Computed values

Be diffusion in bulk fcc Rh by RPBE (remark: the same calculation in r2SCAN missed its lab check) → migration barrier of the pair of substitutional Be and a vacancy on Rh sites 1.10 eV, migration barrier of the Be interstitial or interstitialcy 2.13 eV